{"formula": "SnFe3Ge2", "sg": "No. 191", "xc": "r2SCAN+SOC", "density of states within about 0.2 eV of the Fermi energy [states/eV per atom]": 0.535, "largest single-site spin moment (m_max) [Bohr magnetons]": 2.373, "magnitude of the largest atomic orbital magnetic moment [Bohr magnetons]": 0.056}
{"formula": "BaZnGe", "sg": "No. 194", "case": "+2.4% biaxial strain in the (0001) plane", "xc": "optB88-vdW", "density of states within about 0.2 eV of the Fermi energy [states/eV per atom]": 0.204}
{"formula": "TaW", "sg": "No. 67", "xc": "MS-PBEl", "density of states within about 0.2 eV of the Fermi energy [states/eV per atom]": 0.672, "average Fermi velocity [10⁵ m/s]": 6.024}
{"formula": "Zr3NiO", "sg": "No. 63", "case": "+1.5% biaxial strain in the (010) plane", "xc": "DFT-PBEsol", "density of states within about 0.2 eV of the Fermi energy [states/eV per atom]": 0.677, "E_strain [meV per atom]": 6.372, "mean in-plane stress (negative in compression) [GPa]": 4.246}